{"compound": "NbTa2C3", "space_group": "Ima2, no. 46", "method": "WC", "volume [Å³/atom]": 12}